Computed values

compound  space group  case  method  remark  result
FeNi2S4  I41/amd  neutral S vacancy, 28-atom cell  HSE06  doubtful  net spin magnetisation per cell 6 μ_B; largest local magnetic moment (spin contribution) 3.527 μ_B
InGaPAs  Pmm2  (010) surface, 10.2 Å film  HSE06  -  specific surface energy 0.64 J m⁻²
Hf$_2$NbSnS$_8$  #10  two-dimensional (2D) nanosheet, 1L  rev-vdW-DF2  -  work function 5.82 eV
RbIF  #69  -  HSE06  -  length of lattice vector a 4.220 Å; c-axis length 21.01 Å; ρ 4.108 g cm⁻³; mean NN distance 2.668 Å; average distance from I to its 2 nearest neighbors 2.669 Å
Cr3Pd  Pm-3n  -  PBEsol  -  density of states within about 0.4 eV of the Fermi energy 1.369 states/eV per atom
Ti$_2$AlO  #194  V$_{Ti}$[0], 32-atom cell, μ$_i$ = μ$_i$(pure element)  rSCAN  doubtful: it includes the strain energy of another functional's geometry  defect formation enthalpy ΔH$_f$ 2.09 eV
Zr$_2$V$_3$Ru  #194  -  r²SCAN+SOC  -  density of states within about 0.4 eV of the Fermi energy 0.958 states/eV per atom
NaBaAgSnSe$_4$  #82  -  PBEsol  -  effective mass of electrons 0.21 m_e